Computed values

With DFT (LDA), we obtain for the (010) surface of MoGeSi (Fdd2) (4.4 Å film) a calculated energy band gap of 0.00 eV.